Calculations on the reaction O-H* + Ru(PhEt)(Et-chd) → O-Ru(PhEt)(Et-chd·H)* (Ru(PhEt)(Et-chd) = (1-ethyl-1,4-cyclohexadiene)(ethylbenzene)ruthenium) on a-InGaZnO4 slab with 6.9 surface OH per nm² (1.16 nm² cell) with r²SCAN+rVV10 (remark: one patch of a glass that a learned potential made; the slab has a lower form) yield a final-state (FS) bond length of the new H–C bond of 1.09 Å and a final-state (FS) bond length of the new Ru–O bond of 2.12 Å.